A-type Y2O3 (space group P-3m1) (at 600 K) was studied in r²SCAN, where its frequency below which heat is carried in 100 nm grains (50%) equals 108 cm-1 and its frequency below which heat is carried in 100 nm grains (90%) equals 400 cm-1.
Within HSE06 with spin–orbit coupling, n-type carriers in cubic In7AlAs8 (space group F-43m, cubic) is found to have a Seebeck coefficient at 600 K (doping 1e+18 per cm³) of -206 μV/K and a Seebeck coefficient at 600 K (doping 1e+19 per cm³) of -77 μV/K.